First-principles data

Crystal & System & Functional & Remark & Anharmonic vibrational frequency in the Morse approximation [cm⁻¹] \\
\hline
Q³ α-cristobalite SiO2(101) surface (4.9 SiOH nm⁻²) & band of the O-H stretch of weakly hydrogen-bonded OH bonded to Hf and Si (one mode per cell) at the reacting site after the step O-HfCl3* + tBuOH → O-HfCl2(OtBu)* + HCl (earlier: HfCl4 binds at O-H and loses Cl as HCl), cell covering 1.6 square nanometres & r2SCAN+rVV10 & such values missed their lab check in r2SCAN+rVV10; the product may have lower forms; rough for a hydrogen-bonded group & 3423 \\
(0001) face of beta-Si3N4 carrying 6.0 NH2 sites and 6.0 NH sites per nm² & band of the N-H stretch of hydrogen-bonded NH2 bonded to Hf and Si (one mode per cell) at the reacting site after the step N-HfCl2(NH2)* + NH3 → N-HfCl(NH2)2* + HCl (earlier: HfCl4 binds at N-H and loses Cl as HCl, then NH3 replaces the grafted group's Cl with NH2, releasing HCl), cell covering 1.5 square nanometres & r2SCAN+rVV10 & such values missed their lab check in r2SCAN+rVV10; the product may have lower forms; rough for a hydrogen-bonded group & 2980 \\